Calculations on an O atom (bonded to 2 In and 2 Zn; 3.13 Å from the defect) at an O vacancy holding one H (charge +1; as H on metal; the missing O was bonded to 1 In, 1 Ga and 1 Zn; nearest metals Ga at 1.5 Å, Zn at 2.4 Å, In at 3.3 Å, Zn at 3.4 Å and Zn at 3.4 Å) in InGaZnO4 (amorphous, low density, 5.24 g/cm³) with r²SCAN (remark: such values missed their lab check; a learned potential made the glass) yield a C_Q(¹⁷O) of 2.92 MHz and an EFG asymmetry parameter η of 0.83.